First-principles data

crystal & symmetry & case & functional & remark & result \\
\hline
CrCu₄₈Sn₁₅ & Fmm2, orthorhombic & no spin & r²SCAN & - & calculated density 9.11 g/cm^3; cohesive energy E_c 3.67 eV/atom; density of states at the Fermi level 0.356 per eV per atom \\
Ca4Sb2Te & I-42d & (100) surface & r2SCAN+rVV10 & may be polar & surface formation energy 0.94 J/m2 \\
Fe₂CrGe & Fm3̄m, cubic & - & r²SCAN & - & calculated density 8.15 g/cm^3; E_compound − E_competing phases 176 meV per atom; cohesive energy E_c 4.05 eV/atom; density of states at the Fermi level 0.86 per eV per atom \\
CuIn₅S₈ & P4̄2m, tetragonal & - & r²SCAN & - & B_0 36 GPa \\
Rb2Bi4Se7 & P21/m & - & r2SCAN+rVV10 & - & ΔE_f -0.74 eV/atom \\
Ca6HgCdF16 & Fm-3m & no spin & r2SCAN+U & - & ΔE_f -3.71 eV/atom \\
ThCr2Si2-type YIr₂Si₂ (104) & - & - & r²SCAN & - & surface formation energy 1.91 J/m2 \\
LuBi₂O₄I & P4/mmm, tetragonal & - & r²SCAN & - & total magnetic moment per atom 0.00 μB/atom \\